At the RPBE//r2SCAN+rVV10 level, the etch step (*O)SiF3 + H2O(g) → *OH + SiF3(OH)(g) (H2O breaking the last Si-O back bond; once the site has reacted with 2 HF) on a-SiO2 with 4.1 OH/nm² (at a site where one Si atom starts bonded to F at 1.57, F at 1.57, F at 1.57, O at 1.59 Å, 1.45 nm² cell) (remark: not checked against measurements; one patch of a glass that a learned potential made; one site of one small amorphous model; the surface is metastable, as it has a lower form) shows an adsorption energy before reaction (negative if bound) of -0.47 eV, a reaction energy (from the separated reactants to the separated products) of -0.02 eV, a reaction energy (from the separated reactants to the separated products, at the best site found) of 0.10 eV, a reaction energy (from the separated reactants to the adsorbed products, before desorption) of -0.13 eV and a desorption energy of the gaseous product of 0.11 eV.
At the RPBE//r2SCAN+rVV10 level, the etch step (*Ge)2SiCl2 + Cl(g) → (*Ge)SiCl3 + *Ge• (Cl• breaking the Si-Ge back bond, from the Si side; once the site has reacted with 1 Cl2; Ge in place of two of the site's Si neighbours) on Si(100)-(2×1), with one Cl on each dimer atom (1.18 nm² cell) (remark: not checked against measurements; includes the strain of a crowded layer; without the halogen atom's spin-orbit coupling) shows an adsorption energy before reaction (negative if bound) of -0.16 eV.
At the ωB97M-V//r2SCAN+rVV10 level, the reaction BCl3(g) + H* → BCl2* + HCl(g) (exchange with a surface group; the two bonds swap partners) at a surface Ge atom next to Ge on H-covered Si(001)-2×1 (2.36 nm² cell) (remark: not checked against measurements) shows an adsorption energy before reaction (negative if bound) of -0.32 eV, a reaction energy (from the separated reactants to the separated products) of 0.48 eV, a reaction energy (from the separated reactants to the adsorbed products, before desorption) of 0.31 eV and a desorption energy of the gaseous product of 0.18 eV.